Simulation summary

According to DFT (r2SCAN), tetragonal Bi$_{2}$PdTi$_{4}$ (I4/mcm) has a number of 6p electrons per bismuth atom in filled states of 3.8 and a centre of gravity of the occupied Bi 6p states with respect to the Fermi energy of -3.12 eV.
At the DFT (r2SCAN) level, trigonal MgAcIO$_{6}$ (P312) shows a number of 2p electrons per oxygen atom in filled states of 5.0 and a barycentre of the filled part of the O 2p band referenced to the valence band edge E$_{v}$ of -1.90 eV.
At the DFT (r2SCAN) level, tetragonal UAg$_{2}$CeO$_{2}$Se$_{2}$ (P4mm) shows a number of 4d electrons per silver atom in filled states of 9.8, a centre of gravity of the occupied Ag 4d states with respect to the Fermi energy of -5.80 eV, a number of 5d electrons per cerium atom in filled states of 1.3, a centre of gravity of the occupied Ce 5d states with respect to the Fermi energy of -5.61 eV, a number of 4f electrons per cerium atom in filled states of 1.2 and a centre of gravity of the occupied Ce 4f states with respect to the Fermi energy of -0.99 eV.
At the DFT (r2SCAN) level, hexagonal Ga$_{3}$RhNi$_{2}$Ti$_{3}$ (P$\bar{6}$2m) shows a number of 3d electrons per titanium atom in filled states of 2.9, a centre of gravity of the occupied Ti 3d states with respect to the Fermi energy of -1.99 eV, a number of 3d electrons per nickel atom in filled states of 8.8, a centre of gravity of the occupied Ni 3d states with respect to the Fermi energy of -2.30 eV, a number of 4d electrons per rhodium atom in filled states of 8.3 and a centre of gravity of the occupied Rh 4d states with respect to the Fermi energy of -3.20 eV.
At the r2SCAN+U level, monoclinic CrY$_{2}$Na$_{3}$O$_{6}$ (C2/m) shows a number of 4d electrons per yttrium atom in filled states of 1.3, a barycentre of the filled part of the Y 4d band referenced to the valence band edge E$_{v}$ of -2.92 eV, a number of 3d electrons per chromium atom in filled states of 4.1, a barycentre of the filled part of the Cr 3d band referenced to the valence band edge E$_{v}$ of -1.84 eV, a number of 2p electrons per oxygen atom in filled states of 5.1 and a barycentre of the filled part of the O 2p band referenced to the valence band edge E$_{v}$ of -2.31 eV.
According to r2SCAN+U, triclinic Ag$_{2}$Mn$_{3}$P$_{4}$O$_{14}$ (P$\bar{1}$) has a number of 2p electrons per oxygen atom in filled states of 5.1 and a barycentre of the filled part of the O 2p band referenced to the valence band edge E$_{v}$ of -4.21 eV.
According to DFT (r2SCAN), tetragonal Ir$_{4}$Mg$_{2}$Sc$_{2}$B (I4/mmm) has a number of 3d electrons per scandium atom in filled states of 1.8, a centre of gravity of the occupied Sc 3d states with respect to the Fermi energy of -2.82 eV, a number of 5d electrons per iridium atom in filled states of 8.2, a centre of gravity of the occupied Ir 5d states with respect to the Fermi energy of -2.95 eV, a number of 2p electrons per boron atom in filled states of 2.8 and a centre of gravity of the occupied B 2p states with respect to the Fermi energy of -5.16 eV.
According to DFT (r2SCAN), tetragonal Zr$_{6}$CON (P4$_{2}$nm) has a number of 2p electrons per nitrogen atom in filled states of 4.1 and a centre of gravity of the occupied N 2p states with respect to the Fermi energy of -4.90 eV.
According to r2SCAN+rVV10, monoclinic BiTl$_{2}$LiBr$_{6}$ (P2$_{1}$/c) has a number of 6s electrons per thallium atom in filled states of 2.0, a barycentre of the filled part of the Tl 6s band referenced to the valence band edge E$_{v}$ of -3.23 eV, a number of 6p electrons per thallium atom in filled states of 0.8, a number of 6s electrons per bismuth atom in filled states of 2.0, a barycentre of the filled part of the Bi 6s band referenced to the valence band edge E$_{v}$ of -9.49 eV and a number of 6p electrons per bismuth atom in filled states of 2.0.
At the DFT (r2SCAN) level, rhombohedral Ga$_{5}$Rh$_{9}$Y$_{4}$ (R$\bar{3}$m) shows a number of 4p electrons per gallium atom in filled states of 2.1 and a centre of gravity of the occupied Ga 4p states with respect to the Fermi energy of -3.34 eV.
According to DFT (r2SCAN), orthorhombic AlGaPd$_{2}$Ca$_{2}$ (Ibam) has a number of 3p electrons per aluminum atom in filled states of 2.3 and a centre of gravity of the occupied Al 3p states with respect to the Fermi energy of -3.12 eV.
According to DFT (r2SCAN), cubic NbMgLaBaO$_{6}$ (F$\bar{4}$3m) has a number of 4d electrons per niobium atom in filled states of 2.5, a barycentre of the filled part of the Nb 4d band referenced to the valence band edge E$_{v}$ of -3.45 eV, a number of 2p electrons per oxygen atom in filled states of 5.1 and a barycentre of the filled part of the O 2p band referenced to the valence band edge E$_{v}$ of -1.85 eV.
According to DFT (r2SCAN), hexagonal Mn$_{6}$YGe$_{6}$ (P6/mmm) has a number of 4d electrons per yttrium atom in filled states of 2.4, a centre of gravity of the occupied Y 4d states with respect to the Fermi energy of -3.08 eV, a number of 3d electrons per manganese atom in filled states of 5.9, a centre of gravity of the occupied Mn 3d states with respect to the Fermi energy of -2.08 eV, a number of 4s electrons per germanium atom in filled states of 1.4 and a centre of gravity of the occupied Ge 4s states with respect to the Fermi energy of -8.96 eV.
According to r2SCAN+U, triclinic K$_{2}$Mn(SeO$_{4}$)$_{2}$·2H$_{2}$O (P$\bar{1}$) has a number of 4p electrons per selenium atom in filled states of 1.4, a barycentre of the filled part of the Se 4p band referenced to the valence band edge E$_{v}$ of -6.35 eV, a number of 2p electrons per oxygen atom in filled states of 5.0 and a barycentre of the filled part of the O 2p band referenced to the valence band edge E$_{v}$ of -3.58 eV.
At the r2SCAN+rVV10 level, Tl2AsHSe4 (P1) shows a number of 6s electrons per thallium atom in filled states of 1.9, a barycentre of the filled part of the Tl 6s band referenced to the valence band edge E$_{v}$ of -4.48 eV, a number of 6p electrons per thallium atom in filled states of 1.0, a number of 4s electrons per arsenic atom in filled states of 1.5, a barycentre of the filled part of the As 4s band referenced to the valence band edge E$_{v}$ of -12.20 eV and a number of 4p electrons per arsenic atom in filled states of 2.9.
According to DFT (r2SCAN), hexagonal Cu$_{2}$Si (P$\bar{6}$2m) has a number of 3d electrons per copper atom in filled states of 9.7, a centre of gravity of the occupied Cu 3d states with respect to the Fermi energy of -4.10 eV, a number of 3p electrons per silicon atom in filled states of 3.4 and a centre of gravity of the occupied Si 3p states with respect to the Fermi energy of -4.97 eV.
At the DFT (r2SCAN) level, orthorhombic IrScGe$_{2}$ (Immm) shows a number of 4p electrons per germanium atom in filled states of 2.9 and a centre of gravity of the occupied Ge 4p states with respect to the Fermi energy of -3.81 eV.
According to DFT (r2SCAN), trigonal Ga$_{2}$NbTi$_{3}$ (P$\bar{3}$m1) has a number of 3d electrons per titanium atom in filled states of 2.9, a centre of gravity of the occupied Ti 3d states with respect to the Fermi energy of -1.42 eV, a number of 4d electrons per niobium atom in filled states of 4.4, a centre of gravity of the occupied Nb 4d states with respect to the Fermi energy of -1.59 eV, a number of 4s electrons per gallium atom in filled states of 1.2 and a centre of gravity of the occupied Ga 4s states with respect to the Fermi energy of -6.83 eV.
According to r2SCAN+U, monoclinic ZrNpSr$_{2}$O$_{6}$ (C2/m) has a number of 6d electrons per neptunium atom in filled states of 1.5, a barycentre of the filled part of the Np 6d band referenced to the valence band edge E$_{v}$ of -4.04 eV, a number of 5f electrons per neptunium atom in filled states of 3.8, a barycentre of the filled part of the Np 5f band referenced to the valence band edge E$_{v}$ of -0.87 eV, a number of 4d electrons per zirconium atom in filled states of 1.8 and a barycentre of the filled part of the Zr 4d band referenced to the valence band edge E$_{v}$ of -4.19 eV.
According to DFT (r2SCAN), tetragonal In$_{3}$Au$_{4}$AgBa$_{2}$ (P$\bar{4}$m2) has a number of 5s electrons per indium atom in filled states of 1.5, a centre of gravity of the occupied In 5s states with respect to the Fermi energy of -5.46 eV, a number of 5p electrons per indium atom in filled states of 2.5 and a centre of gravity of the occupied In 5p states with respect to the Fermi energy of -2.66 eV.
At the DFT (r2SCAN) level, monoclinic ZnBi$_{2}$O$_{4}$ (C2/m) shows a number of 2p electrons per oxygen atom in filled states of 5.1 and a barycentre of the filled part of the O 2p band referenced to the valence band edge E$_{v}$ of -2.75 eV.
At the r2SCAN+U level, trigonal TiFeAsO$_{6}$ (P$\bar{3}$1c) shows a number of 3d electrons per iron atom in filled states of 5.6, a barycentre of the filled part of the Fe 3d band referenced to the valence band edge E$_{v}$ of -6.05 eV, a number of 3d electrons per titanium atom in filled states of 1.8, a barycentre of the filled part of the Ti 3d band referenced to the valence band edge E$_{v}$ of -3.23 eV, a number of 4s electrons per arsenic atom in filled states of 0.6 and a barycentre of the filled part of the As 4s band referenced to the valence band edge E$_{v}$ of -9.40 eV.
At the DFT (r2SCAN) level, orthorhombic potassium diuranate (Imma) shows a number of 2p electrons per oxygen atom in filled states of 4.6 and a barycentre of the filled part of the O 2p band referenced to the valence band edge E$_{v}$ of -2.13 eV.
At the DFT (r2SCAN) level, monoclinic ZnY$_{3}$Ge$_{3}$ (C2/m) shows a number of 4p electrons per germanium atom in filled states of 3.1 and a centre of gravity of the occupied Ge 4p states with respect to the Fermi energy of -2.83 eV.
At the DFT (r2SCAN) level, Y2MnIr4Ga3 (P-4m2) shows a number of 4d electrons per yttrium atom in filled states of 1.8, a centre of gravity of the occupied Y 4d states with respect to the Fermi energy of -2.86 eV, a number of 3d electrons per manganese atom in filled states of 5.5, a centre of gravity of the occupied Mn 3d states with respect to the Fermi energy of -3.01 eV, a number of 5d electrons per iridium atom in filled states of 8.1 and a centre of gravity of the occupied Ir 5d states with respect to the Fermi energy of -2.71 eV.
According to r2SCAN+rVV10, Tl4U3PuSe8 (R-3m) has a number of 6s electrons per thallium atom in filled states of 1.9, a centre of gravity of the occupied Tl 6s states with respect to the Fermi energy of -5.77 eV, a number of 6p electrons per thallium atom in filled states of 0.9, a number of 6d electrons per uranium atom in filled states of 2.0, a number of 5f electrons per uranium atom in filled states of 3.1 and a centre of gravity of the occupied U 5f states with respect to the Fermi energy of -0.63 eV.
According to DFT (r2SCAN), BaMg2GeSi (I4mm) has a number of 5p electrons per barium atom in filled states of 6.0, a centre of gravity of the occupied Ba 5p states with respect to the Fermi energy of -13.98 eV, a number of 4s electrons per germanium atom in filled states of 1.6, a centre of gravity of the occupied Ge 4s states with respect to the Fermi energy of -8.69 eV, a number of 4p electrons per germanium atom in filled states of 4.1 and a centre of gravity of the occupied Ge 4p states with respect to the Fermi energy of -2.44 eV.
According to DFT (r2SCAN), cubic Mg$_{4}$Li$_{3}$NaF$_{12}$ (Im$\bar{3}$) has a number of 2p electrons per fluorine atom in filled states of 5.8 and a barycentre of the filled part of the F 2p band referenced to the valence band edge E$_{v}$ of -1.22 eV.
According to r2SCAN+rVV10, monoclinic TiAuCsSe$_{3}$ (C2/m) has a number of 5p electrons per cesium atom in filled states of 6.0, a barycentre of the filled part of the Cs 5p band referenced to the valence band edge E$_{v}$ of -8.07 eV, a number of 5d electrons per gold atom in filled states of 9.5, a barycentre of the filled part of the Au 5d band referenced to the valence band edge E$_{v}$ of -3.61 eV, a number of 3d electrons per titanium atom in filled states of 2.7 and a barycentre of the filled part of the Ti 3d band referenced to the valence band edge E$_{v}$ of -2.11 eV.
According to r2SCAN+rVV10, SrSnSe2 (Pmn21) has a number of 5s electrons per tin atom in filled states of 1.9, a barycentre of the filled part of the Sn 5s band referenced to the valence band edge E$_{v}$ of -5.96 eV, a number of 5p electrons per tin atom in filled states of 1.7, a number of 4p electrons per selenium atom in filled states of 5.0 and a barycentre of the filled part of the Se 4p band referenced to the valence band edge E$_{v}$ of -2.71 eV.
At the DFT (r2SCAN) level, orthorhombic WSr$_{2}$BaN$_{4}$ (Pbca) shows a number of 5p electrons per barium atom in filled states of 6.0, a barycentre of the filled part of the Ba 5p band referenced to the valence band edge E$_{v}$ of -12.03 eV, a number of 5d electrons per tungsten atom in filled states of 3.8, a barycentre of the filled part of the W 5d band referenced to the valence band edge E$_{v}$ of -2.93 eV, a number of 2p electrons per nitrogen atom in filled states of 4.4 and a barycentre of the filled part of the N 2p band referenced to the valence band edge E$_{v}$ of -1.54 eV.
According to r2SCAN+rVV10, C5H4AgN2O6Re (P2_1/c) has a number of 4d electrons per silver atom in filled states of 9.8, a barycentre of the filled part of the Ag 4d band referenced to the valence band edge E$_{v}$ of -1.85 eV, a number of 5d electrons per rhenium atom in filled states of 3.9, a barycentre of the filled part of the Re 5d band referenced to the valence band edge E$_{v}$ of -5.92 eV, a number of 2p electrons per carbon atom in filled states of 2.3 and a barycentre of the filled part of the C 2p band referenced to the valence band edge E$_{v}$ of -6.24 eV.